Calculated properties

Calculations on cubic LaFeO3 in Pm-3m with r²SCAN yield a mass density of 6.872 g/cm^3, an avg. NN distance r$_{NN}$ of 2.104 angstrom, a unit-cell parameter a of 3.885 angstrom and an average nearest-neighbor distance at the 6-coordinate Fe site of 1.943 angstrom. Experiment gives LaFeO3 (orthorhombic perovskite, Pbnm, Pnma) a density of 6.705 g/cm³ (powder, XRD Rietveld refinement).